DFT results

[PBEsol in Quantum ESPRESSO on VASP's geometries] single-layer CuInP2Se6 with the CuInP2S6 structure, εxx = εyy = -2%, uniform P → −P switching in a fixed cell (remark: not checked against measurements): uniform polarization reversal barrier = 18.01 meV per 10-atom cell